First-principles data

According to r2SCAN + SOC, electrons in Ga2O3 (Pbcn) has a Seebeck coefficient S at T = 300 K and doping concentration 1e+18 cm⁻³ of -311 μV K⁻¹, a Seebeck coefficient S at T = 300 K and doping concentration 1e+19 cm⁻³ of -134 μV K⁻¹ and a Seebeck coefficient S at T = 300 K and doping concentration 1e+20 cm⁻³ of -35 μV K⁻¹.
At the r2SCAN level, Sm2OSeF2 (P63/m) shows a Raman shift Δν̃ of the most intense peak of 155 1/cm, a % of total integrated Raman intensity in the dominant peak of 20, a differential Raman cross section per unit volume of the strongest line of 74 ×10⁻⁹ per cm per sr, a total Raman scattering efficiency of 370 ×10⁻⁹ per cm per sr and an average high-frequency dielectric constant ε∞ of 4.45.
At the HSE06 + SOC level, hole transport in Mg3CdO4 (Pmn21) shows a Seebeck coefficient S at T = 600 K and doping concentration 1e+18 cm⁻³ of 801 μV K⁻¹, a Seebeck coefficient S at T = 600 K and doping concentration 1e+19 cm⁻³ of 603 μV K⁻¹, a Seebeck coefficient S at T = 600 K and doping concentration 1e+20 cm⁻³ of 405 μV K⁻¹ and a Seebeck coefficient S at T = 600 K and doping concentration 1e+21 cm⁻³ of 210 μV K⁻¹.
According to r2SCAN, normal spinel Mg2TiO4 (Fd-3m) (at 300 K) has a 100 × F_cubic/F_harmonic at classical thermal displacements of 15, a percentage share of four-phonon interactions in the scattering of heat-conducting phonons of 4 and a coherence contribution to lattice thermal conductivity in percent of 2.